* bare W(110) slab, reaction SiH3(NSi2H6) → SiH2(NSi2H6)* + H*, 1.13 nm² supercell, gas pressure 10 Pa: transition-state theory on optB88-vdW//r²SCAN+rVV10 (remark: r2SCAN+rVV10 missed its lab check on sticking probabilities; assumes that the H is carried off) base-10 logarithm of the per-site net rate in s⁻¹ at 150 °C, assuming no competing reactions 4.4, base-10 logarithm of the per-site net rate in s⁻¹ at 250 °C, assuming no competing reactions 4.3, base-10 logarithm of the per-site net rate in s⁻¹ at 350 °C, assuming no competing reactions 4.3, base-10 logarithm of the per-site net rate in s⁻¹ at 450 °C, assuming no competing reactions 4.3
* amorphous HfO₂ with 6.7 OH/nm², reaction O-H* + Hf(MeCp)2Me2 → O-Hf(MeCp)Me2* + MeCpH (Hf(MeCp)2Me2 = dimethylbis(methylcyclopentadienyl)hafnium) at a full inhibitor layer of (dimethylamino)trimethylsilane (bound by SiMe3(NMe2) + H* → SiC3H9* + C2H7N; 2.5 per nm²), 1.19 nm² supercell, gas pressure 10 Pa: transition-state theory on optB88-vdW//r²SCAN+rVV10 (remark: not checked against measurements; from a constrained structure, not a true saddle; one patch of a glass that a learned potential made; the final products' energy is unknown; with estimated vibrations) base-10 logarithm of the per-site net rate in s⁻¹ at 150 °C, assuming no competing reactions -35.9, base-10 logarithm of the per-site net rate in s⁻¹ at 250 °C, assuming no competing reactions -29.6, base-10 logarithm of the per-site net rate in s⁻¹ at 350 °C, assuming no competing reactions -25.3
* amorphous SiO₂ with 4.1 OH/nm², reaction [CHO2]* + HfCl4 → Cl* + [CHO2]HfCl3 at a full inhibitor layer of HCOOH (bound by HCOOH + OH* → CHO2* + H2O; 4.1 per nm²), 1.45 nm² supercell, gas pressure 10 Pa: transition-state theory on rev-vdW-DF2//r²SCAN+rVV10 (remark: not checked against measurements; from a constrained structure, not a true saddle; one patch of a glass that a learned potential made; the slab has a lower form; with estimated vibrations) base-10 logarithm of the per-site net rate in s⁻¹ at 150 °C, assuming no competing reactions -4.6, base-10 logarithm of the per-site net rate in s⁻¹ at 250 °C, assuming no competing reactions -4.0, base-10 logarithm of the per-site net rate in s⁻¹ at 350 °C, assuming no competing reactions -3.5
* bare Mo(110), reaction MoO2Br2 → MoO2Br* + Br* at a full inhibitor layer of (dimethylamino)trimethylsilane (bound by SiMe3(NMe2) → SiC5H14N* + ½ H2; 2.0 per nm²), 1.54 nm² cell, gas at 10 Pa: transition-state theory on r²SCAN+rVV10 (remark: not checked against measurements; other bonds change too; the inhibitors move aside, over an unknown barrier; the product can fall back, so it assumes a further step that takes 1 s; with estimated vibrations) base-10 logarithm of the per-site net rate in s⁻¹ at 250 °C, assuming no competing reactions 1.2, base-10 logarithm of the per-site net rate in s⁻¹ at 400 °C, assuming no competing reactions 0.9, base-10 logarithm of the per-site net rate in s⁻¹ at 550 °C, assuming no competing reactions 0.8
* bare Ru(0001), reaction HexSH → C6H13S* + H* (by C-H scission; HexSH = hexanethiol), 1.01 nm² cell, gas at 10 Pa: transition-state theory on optB88-vdW//r²SCAN+rVV10 (remark: r2SCAN+rVV10 missed its lab check on sticking probabilities; a lower path may exist; assumes that the H is carried off; with estimated vibrations) base-10 logarithm of the per-site net rate in s⁻¹ at 150 °C, assuming no competing reactions 3.8, base-10 logarithm of the per-site net rate in s⁻¹ at 250 °C, assuming no competing reactions 4.3, base-10 logarithm of the per-site net rate in s⁻¹ at 350 °C, assuming no competing reactions 4.3, base-10 logarithm of the per-site net rate in s⁻¹ at 450 °C, assuming no competing reactions 4.3
* a-Si₃N₄ slab terminated by NH₂ (4.3 nm⁻²) and NH (4.3 nm⁻²), reaction MoOF4 → MoOF3* + F* (opening one of the surface's Si-N bonds), 1.16 nm² supercell, gas pressure 10 Pa: transition-state theory on HSE06-D3(BJ)//r²SCAN+rVV10 (remark: r2SCAN+rVV10 missed its lab check on sticking probabilities; an electron probably moves on adsorption; its edge-sharing tetrahedra may be unusually reactive; one patch of a glass that a learned potential made; the product can fall back, so it assumes a further step that takes 1 s; the slab has a lower form) base-10 logarithm of the per-site net rate in s⁻¹ at 150 °C, assuming no competing reactions 1.5, base-10 logarithm of the per-site net rate in s⁻¹ at 250 °C, assuming no competing reactions 1.2, base-10 logarithm of the per-site net rate in s⁻¹ at 350 °C, assuming no competing reactions 0.2, base-10 logarithm of the per-site net rate in s⁻¹ at 450 °C, assuming no competing reactions -1.6
* amorphous Al₂O₃ with 7.2 OH/nm², reaction Ta(NMe2)5 → Ta(NMe2)4* + NMe2* (Ta(NMe2)5 = pentakis(dimethylamido)tantalum), 1.11 nm² supercell, gas pressure 10 Pa: transition-state theory on HSE06-D3(BJ)//r²SCAN+rVV10 (remark: r2SCAN+rVV10 missed its lab check on sticking probabilities; a higher saddle may lie on the way; a lower path may exist; crowded by its periodic images; includes a rearrangement of the surface; one patch of a glass that a learned potential made; other bonds change too; the slab has a lower form; with estimated vibrations) base-10 logarithm of the per-site net rate in s⁻¹ at 150 °C, assuming no competing reactions -21.0, base-10 logarithm of the per-site net rate in s⁻¹ at 250 °C, assuming no competing reactions -17.2, base-10 logarithm of the per-site net rate in s⁻¹ at 350 °C, assuming no competing reactions -15.0, base-10 logarithm of the per-site net rate in s⁻¹ at 450 °C, assuming no competing reactions -13.3
* hydroxylated m-ZrO₂(1̄11), bridging OH coverage 4.5 nm⁻², reaction Ru(tmm)(CO)3 → Ru(tmm)(CO)2* + CO (Ru(tmm)(CO)3 = tricarbonyl(trimethylenemethane)ruthenium) at a full inhibitor layer of acetylacetone (enol) (bound by Hacac + OH* → C5H7O2* + H2O; 3.0 per nm²), less one molecule per cell,, 1.33 nm² supercell, gas pressure 10 Pa: transition-state theory on ωB97M-V//r²SCAN+rVV10 (remark: not checked against measurements; a spectator ligand has slipped on or left its metal; the reference layer relaxed to a lower form; with estimated vibrations) base-10 logarithm of the per-site net rate in s⁻¹ at 150 °C, assuming no competing reactions -16.8, base-10 logarithm of the per-site net rate in s⁻¹ at 250 °C, assuming no competing reactions -13.8, base-10 logarithm of the per-site net rate in s⁻¹ at 350 °C, assuming no competing reactions -11.6